ordered CdSe0.125Te0.875 in Pmm2, orthorhombic / r²SCAN (remark: doubtful) / refractive index n (λ = 589 nm) 3.016 / refractive index n (λ = 193 nm) 1.784 / optical extinction coefficient at a wavelength of 193 nm 2.223
C15 NbCo2 / r²SCAN / refractive index n (λ = 589 nm) 2.751 / refractive index n (λ = 193 nm) 1.077
Rh6CoNiAl8 in I4/mmm / v2-sregTM (remark: doubtful) / refractive index n (λ = 589 nm) 2.862
CuAgHgSiSe2Te2 in Aem2, orthorhombic / r²SCAN (remark: doubtful: two programs disagree under PBEsol) / refractive index n (λ = 589 nm) 3.193 / optical extinction coefficient at a wavelength of 589 nm 1.329